{"formula": "Si3PON5", "sg": "P1", "xc": "fully quasi-harmonic phonons in HSE06 (with r2SCAN's k-mesh correction)", "full-QHA orientation-averaged linear expansion coefficient αL at 300 K with the HSE06 hybrid functional [ppm/K]": 1.1}
{"formula": "ScRh(BO3)2", "sg": "R-3", "xc": "fully quasi-harmonic phonons in HSE06 (with r2SCAN's k-mesh correction)", "full-QHA orientation-averaged linear expansion coefficient αL at 300 K with the HSE06 hybrid functional [ppm/K]": 4.3}
{"formula": "InAl4N5", "sg": "Cmc21", "xc": "fully quasi-harmonic phonons in HSE06 (with r2SCAN's k-mesh correction)", "full-QHA orientation-averaged linear expansion coefficient αL at 300 K with the HSE06 hybrid functional [ppm/K]": 3.1}
{"formula": "monoclinic ZrO2", "sg": "P21/c", "xc": "fully quasi-harmonic phonons in HSE06 (with r2SCAN's k-mesh correction)", "full-QHA orientation-averaged linear expansion coefficient αL at 300 K with the HSE06 hybrid functional [ppm/K]": 6.1, "observed": "linear thermal expansion coefficient = 7.56 10⁻⁶/K (monoclinic)"}
{"formula": "CuAl2-type Ta2Ni", "sg": "I4/mcm", "xc": "fully quasi-harmonic phonons in HSE06 (with r2SCAN's k-mesh correction)", "full-QHA orientation-averaged linear expansion coefficient αL at 300 K with the HSE06 hybrid functional [ppm/K]": 6.5}
{"formula": "FeAlN2", "sg": "P-4m2", "xc": "hybrid DFT (HSE06)", "full-QHA orientation-averaged linear expansion coefficient αL at 300 K with the HSE06 hybrid functional [ppm/K]": 3.1, "degree of cancellation of the positive part of the thermal expansion by negative-γ phonon modes at 300 K with the HSE06 hybrid functional [%]": 5}